IrFe$_{3}$Si$_{4}$ (space group R3, rhombohedral) by r2SCAN => net magnetic moment 0.39 μB/atom
CrAs$_{2}$ (space group Pnnm, orthorhombic), FM configuration by HSE06 => net magnetic moment 0.67 μB/atom
Ag2MnSeO6 (space group R3), spins up-up-down by WC+U => net magnetic moment 0.10 μB/atom
Co$_{2}$Cu$_{2}$TeO$_{6}$ (space group C2/m, monoclinic) by r2SCAN => net magnetic moment 0.55 μB/atom